Calculated properties

[PBEsol on HSE06 geometries] hexagonal La2O3 (P-3m1), Ge on La's site next to N on O's site, charge +1, spin 1/2, on the O site with 4 La at a mean 2.39 Å, about C1 symmetry, nucleus: La with 6 O at 2.33 to 2.64 Å and 1 N at 3.26 Å, 3.26 Å from the atom with the most spin (remark: this charge is never the stable one): net spin on the atom (in its Voronoi cell) = -0.001 electrons
[r²SCAN molecular dynamics] clean MgO(100) surface, one impact of a neutral 25 eV Ar atom, normal impact, line of incidence missing the top O by 0.62 Å and the top Mg by 1.48 Å, substrate at 0 K, z measured downward from the highest host atom, z < 0 above (remark: one trajectory, not a mean): distance from the projectile to its nearest atom (at 1.2 fs) = 3.82 Å, distance from the projectile to its nearest atom (at 7.1 fs) = 3.18 Å, distance from the projectile to its nearest atom (at 13 fs) = 2.55 Å, distance from the projectile to its nearest atom (at 19.1 fs) = 1.97 Å, distance from the projectile to its nearest atom (at 26.1 fs) = 1.69 Å, distance from the projectile to its nearest atom (at 42.1 fs) = 2.09 Å
[rev-vdW-DF2] H2 adsorbed on the CH3-precovered (8.6 nm⁻²), Al/Sc-terminated Al3Sc(111) surface, slab area 1.16 × 10⁻¹⁴ cm² per cell (remark: this method missed its lab check on clean surfaces; it binds differently on the clean surface): change in adsorption energy from the clean surface (positive if weaker) = 0.21 eV
[harmonic transition-state theory on RPBE//rev-vdW-DF2] IrO(chd)* → Ir(chd)* + O* step on the (100) facet of Ir, chd: 1,3-cyclohexadiene: log10 of the forward rate constant in s⁻¹ (200 °C) = 6.2, log10 of the forward rate constant in s⁻¹ (300 °C) = 7.4, log10 of the forward rate constant in s⁻¹ (400 °C) = 8.2, log10 of the backward rate constant in s⁻¹ (300 °C, per site at unit coverages) = 0.8
[DFT (r2SCAN)] Re-doped InGaZnO4 (R3m, 11.1% of Zn sites substituted, 1.4×10²¹ cm⁻³), crystal with Ga and Zn in separate layers, periodic array of neutral dopants, at the undoped r2SCAN lattice, site symmetry 1 (remark: not checked against measurements; another form is close in energy, and other methods may prefer it): magnetic moment per dopant = 3.96 μB, mean linear lattice strain if the cell were freed = 0.443 %, lattice strain along c if the cell were freed = 0.105 %, lattice strain perpendicular to c if the cell were freed = 0.612 %, linear lattice strain per dopant density = 3.25 Å³, theoretical change in the band gap from the dopants' lattice strain alone = -0.043 eV
[hybrid DFT (HSE06)] 4H-SiC (P63mc), Sc on Si's site next to vanadium (V, which isn't a vacancy) on Si's site, on the quasi-cubic site of Si and the quasi-cubic site of Si, net spin 1 μB at charge -1 and 2 μB at charge -2 (remark: the pair isn't bound at some charges; such barriers missed their lab check, and real ones can be far lower): classical capture barrier from the configuration-coordinate curves (electron capture at charge -1) = 0.00 eV, Marcus capture barrier (electron capture at charge -1) = 0.00 eV
[hybrid DFT (HSE06)] m-HfO2, complex of a Nb-on-Hf substitution and a Sr-on-Hf substitution, charge -2, spin 1/2, about C1 symmetry, nucleus: Sr with 7 O at 2.29 to 2.47 Å, part of the defect, 3.31 Å from the atom with the most spin (remark: the isotropic part lacks core polarization): principal ⁸⁷Sr hyperfine value (smallest in size) = -0.03 MHz, principal ⁸⁷Sr hyperfine value (middle in size) = -0.05 MHz, principal ⁸⁷Sr hyperfine value (largest in size) = -0.35 MHz
[r²SCAN+rVV10] SiMe4 adsorbed on bare β-Si3N4(0001), coverage 0.67 per nm², intact (remark: the surface is metastable, as it has a lower form; at best metastable, as a reacted form is lower in r2SCAN+rVV10): net Bader charge on the adsorbate = 0.05 e, vacuum level shift on adsorption = -0.99 eV
[r²SCAN+rVV10//rev-vdW-DF2] reaction NiCp(NO)* → Ni(cyclo[CCHCHCHCH])(NO)* + H* on Al-terminated NiAl(100) (remark: this method puts whole depositions too far uphill; an adsorbate's ring lies on the surface, and has nearly left its metal): reaction energy (each species adsorbed separately) = -0.27 eV
[hybrid DFT (HSE06)] monoclinic ZrO2, complex of a Ca-on-Zr substitution and a vacant O site, charge +1, spin 1/2, on the O site with 3 Zr at a mean 2.09 Å, about C1 symmetry, nucleus: O with 3 Zr at 2.03 to 2.17 Å, 2.96 Å from the atom with the most spin (remark: this charge is never the stable one): net p spin on the atom (in its PAW sphere) = 0.018 electrons
[rev-vdW-DF2] gaseous Ga(iPr-guan)2H, of the crystal in space group P21/c, Z = 4 (primitive cell), hypothetical packing adopted from the Al analogue: dipole moment = 2.34 D, mean Ga-N bond length = 2.087 Å
[G0W0@ωB97X-D3(BJ)//ωB97X-D3(BJ)] gaseous HfCl4(NCMe), name: (acetonitrile)tetrachlorohafnium (remark: not checked against measurements): binding energy of occupied level 13 (counted from the highest, with levels of like energy grouped) = 24.3 eV, binding energy of occupied level 14 (counted from the highest, with levels of like energy grouped) = 26.4 eV, binding energy of occupied level 15 (counted from the highest, with levels of like energy grouped) = 30.5 eV
[optB86b-vdW on r²SCAN geometries] Mo3Si (Pm-3n), interstitial Zn (remark: not checked against measurements): solution energy (against bulk Zn) = 5.80 eV
[transition-state theory on rev-vdW-DF2//r²SCAN+rVV10] otherwise H-terminated Ge(110), reaction PH2* + H* → PH* + H2(g) (elimination from an adsorbed fragment; the group's H leaves with the other site's H) at two bonded surface atoms (Ge-PH2 and Ge-H), slab model with a 1.36 nm² lateral cell (remark: not checked against measurements): log10 of the rate constant of crossing the barrier in s⁻¹ (300 °C) = -0.8, log10 of the rate constant of crossing the barrier in s⁻¹ (400 °C) = 1.4, log10 of the rate constant of crossing the barrier in s⁻¹ (500 °C) = 3.1
[one-shot HSE06 on r²SCAN+rVV10 orbitals and geometries] freestanding (001)-oriented monoclinic Hf0.5Zr0.5O2 (P21/c) thin film with a thickness of 6 cation layers, alternate Hf and Zr planes, 2×1 cell, no passivation, 2 Dy for Hf and 1 V_O per 53 Å² of cell area, dopants just beneath the outermost cation layer of the face with the lower vacuum level before doping (remark: the same calculation in r2SCAN+rVV10 missed its lab check): segregation energy from the film's middle (negative if favorable) = -0.149 eV per Dy
[DFT (r2SCAN)] amorphous In-Zn oxide (In:Zn = 1:3), In atom (bonded to 5 O; 3.29 Å from the defect) at an O vacancy with one H 2.4 Å away (charge -1; as H on metal; the missing O was bonded to 1 In and 3 Zn; the metals nearest to the vacant site are In at 1.7 Å, Zn at 1.8 Å, Zn at 2.0 Å, Zn at 2.3 Å and In at 3.3 Å) (remark: such values missed their lab check, which had only other elements; a learned potential made the glass; it may ionize in a larger cell; metals trap two of the electrons, and in HSE06 such forms are almost never as stable as charge +1): quadrupole coupling C_Q of ¹¹⁵In = 319 MHz, field-gradient asymmetry η = 0.62